DFT results

Compound & Space group & Case & Functional & Remark & Result \\
\hline
YInPt₂O₇ & Imma & - & r²SCAN & - & hole mass (harmonic mean over directions) 1.543 m_e; shear modulus (Hill average) 103.3 GPa; Young's modulus (Hill average) 267.2 GPa; Poisson's ratio (Hill average) 0.294; longitudinal speed of sound in a polycrystal 6.228 km/s \\
Cu2GaAlS2Se2 & C2 & - & LDA+U & - & hole mass (harmonic mean over directions) 0.371 m_e \\
K4Ag3AuZr2S8 & C2 & +0.8% uniaxial strain along [001] & r²SCAN & doubtful & hole mass (harmonic mean over directions) 0.785 m_e \\
Sc₂C₃N₆ & R3̄c & - & r²SCAN & doubtful & hole mass (harmonic mean over directions) 1.940 m_e \\
Y2NOCl & P3m1 & - & r²SCAN & doubtful & hole mass (harmonic mean over directions) 1.134 m_e \\
CuGeF4 & C2/c & - & HSE & - & hole mass (harmonic mean over directions) 2.749 m_e; largest spin moment on one atom 0.824 μB \\
In2AlAs3 & Cm & - & GGA-PBEsol & - & hole mass (harmonic mean over directions) 0.078 m_e \\
BaHfSb₂O₈ & C2/m & - & mBEEF & doubtful & hole mass (harmonic mean over directions) 4.015 m_e \\
GdCuF₆ & R3̄m & - & GGA-PBEsol & doubtful & hole mass (harmonic mean over directions) 1.419 m_e \\
Na₃Cu₃P₂Se₂S₆ & P1 & - & HLE16 & - & hole mass (harmonic mean over directions) 1.316 m_e \\
Cs₂K₃AuO₂Te & P4̄m2 & on the lattice of K3Rb2AuO2Te & TM & doubtful & hole mass (harmonic mean over directions) 1.402 m_e \\
SnF₄ (stannic fluoride) & C2/c & - & PBEsol+D3 & doubtful & hole mass (harmonic mean over directions) 2.446 m_e \\
MgGa₂Se₄ (magnesium gallium selenide) & P4̄2m & - & r²SCAN & doubtful & hole mass (harmonic mean over directions) 0.842 m_e \\
SnGeSe2 & Pm & - & rev-vdW-DF2 & - & hole mass (harmonic mean over directions) 0.332 m_e \\
Li₆PO₅I & F4̄3m & - & r²SCAN & doubtful & hole mass (harmonic mean over directions) 3.492 m_e \\
C₂₂H₂₅Br₂NO₂S₂Pb & P1̄ & - & r2SCAN+D3(BJ) & - & hole mass (harmonic mean over directions) 3.990 m_e \\
SnY₄S₇ & P3̄m1 & - & vdW-DF-cx & - & hole mass (harmonic mean over directions) 1.175 m_e \\
vacancy-ordered double perovskite Rb₂SeBr₆ & - & -1.2% uniaxial strain along [111] & r²SCAN & doubtful & hole mass (harmonic mean over directions) 1.109 m_e \\
AgHF₂ (silver hydrogen difluoride) & P6₃/mmc & +0.8% biaxial strain in the (0001) plane & WC & doubtful & hole mass (harmonic mean over directions) 5.005 m_e \\
V₂WO₈ & Cmm2 & +1% biaxial strain in the (001) plane, other dimensions held & GGA-PBEsol & - & hole mass (harmonic mean over directions) 1.921 m_e; energy relative to the unstrained cell 3.308 meV/atom; mean in-plane stress, positive in tension 4.573 GPa \\
C26H26I2N2S3 & P-1 & - & rVV10 & doubtful & hole mass (harmonic mean over directions) 4.202 m_e \\
Al2In4SbPAs4 & Cm & - & HLE16 & - & hole mass (harmonic mean over directions) 0.149 m_e \\
ordered Cd₀.₅Zn₀.₅S₀.₅Se₀.₅ & R3m & - & r²SCAN & - & hole mass (harmonic mean over directions) 0.373 m_e \\
Cs₂HfBr₅I & I4mm & +1% biaxial strain in the (110) plane & GGA-PBEsol & - & hole mass (harmonic mean over directions) 0.843 m_e; energy relative to the unstrained cell 0.297 meV/atom; mean in-plane stress, positive in tension 0.160 GPa \\